Computed values

Calculations on the palladium selenide PdSe₂ [Pa-3] (+3.6% shear strain between [110] and [001]) with r2SCAN+SOC yield a strain energy per atom of 2.395 meV per atom and a stress in shear of 1.012 GPa.
With r²SCAN, we obtain for the Ru-Ni-Cu compound RuNi₅Cu₂ [P-6m2] (at 2.5 GPa) a near-Fermi-level density of states (DOS, window half-width ≈ 0.2 eV) of 1.192 states/eV per atom, a spin polarization near the Fermi level of -63.64 % and a maximum atom-resolved spin moment of 0.779 Bohr magnetons.
With SevenNet-0 (machine-learned potential), we obtain for the Ni-Zn-Sn compound Ni₉ZnSn₂ [P4/mmm] an elastic tensor component C44 of 76.56 GPa, a Poisson's ratio (Hill) of 0.356, a speed of sound (longitudinal, polycrystalline) of 5.301 km/s, a speed of sound (shear waves, polycrystal) of 2.504 km/s and a θ_D from elastic constants of 362.1 K.
With PET-OMAD-S (machine-learned potential), we obtain for GaAl₅P₅As [P3m1] (remark: without LO-TO splitting) an ω_max(Γ) of 463 1/cm.
Calculations on the sodium beryllium tin phosphide Na₂BeSnP₂ [P3m1] with N12 yield a frequency of the lowest Γ-point optical mode (negative values denote imaginary frequencies) of 55.09 1/cm, a ⟨ε_∞⟩ of 9.040 and a n_∞ (orientational average) of 3.007.
Calculations on Ge₅Si₈C [R3m] (-1% biaxial strain in the (0001) plane) with r²SCAN yield a lattice constant a of 3.774 Å, a unit-cell edge length c of 65.78 Å, a density of 3.683 g/cm3, an average nearest-neighbour interatomic distance of 2.284 Å, a minimum first-shell coordination distance d_min of Si of 2.245 Å and a longest Si bond length in the first coordination shell of 2.396 Å.
Calculations on PS₃F [Pc] (+3.6% biaxial strain in the (100) plane) with HSE06+D3 yield a volume of 25.2 A^3/atom.
Calculations on ordered FeIr₂In₀.₇₅Ga₀.₂₅ [Pm-3m] with PBEsol yield a density of 15.57 g/cm3, an average nearest-neighbour interatomic distance of 2.620 Å, a lattice constant a of 6.145 Å and an average distance from the Ir site to its 14 nearest neighbors of 2.838 Å.
With HSE03+SOC, we obtain for the Y-Ag-Mg-Ga compound Y₂Ag₂MgGa₂ [P1] (Cm order) a theoretical bandgap energy of 0.00 eV.
Calculations on Mg2Ir3Ga [R-3m] with MS-PBEl yield a volume of 16.0 A^3/atom.
With PBEsol, we obtain for ordered RhSbSe₀.₂₅S₀.₇₅ [R3] (-1.5% biaxial strain in the (0001) plane) a reciprocal of the direction-averaged inverse hole effective mass of 0.361 m0, a strain energy per atom of 7.023 meV per atom and a mean in-plane stress (negative in compression) of -4.050 GPa.
Calculations on Sr3MgFe2O9 [P-3m1] (-1.5% biaxial strain in the (0001) plane) with PBEsol yield a maximum atom-resolved spin moment of 2.216 Bohr magnetons, a strain energy per atom of 5.424 meV per atom and a mean in-plane stress (negative in compression) of -4.956 GPa.
With PBEsol, we obtain for the chromium vanadium niobium nitride Cr₂VNb₂N₅ [P1] (remark: doubtful) a lattice constant a of 5.149 Å, a b-axis length of 5.984 Å, a unit-cell edge length c of 6.668 Å, a density of 7.298 g/cm3 and an average nearest-neighbour interatomic distance of 2.016 Å.
With TASK, we obtain for the Ca-Y-Al compound CaY₃Al₈ [R3m] (-3% biaxial strain in the (0001) plane, other dimensions held) a near-Fermi-level density of states (DOS, window half-width ≈ 0.4 eV) of 0.442 states/eV per atom.
Calculations on CaInAlSe4 [I-4] (-2% biaxial strain in the (100) plane) with OFR2 yield a strain energy per atom of 4.002 meV per atom and a mean in-plane stress (negative in compression) of -1.095 GPa.
With LDA, we obtain for the lead tin mercury selenide Pb₂SnHgSe₄ [P2/m] (remark: doubtful: it includes the strain energy of another functional's geometry) a formation energy of -0.37 eV per atom.